With DFT (r2SCAN), we obtain for TiAgCuFr2Te4 (C222) an average distance d_avg from Ag to the 4 nearest atoms of 2.816 Å.